DFT results

Calculations on the (100) surface of Mn2Zr2CGe2 (I4/mmm) (9.5 Å film) with r2SCAN meta-GGA yield a net magnetic moment of 0.9 μB per atom.

Calculations on monoclinic V₃PtN(100) (C2/m) (13.2 Å thick layer) with r2SCAN meta-GGA yield a work function of 4.9 eV.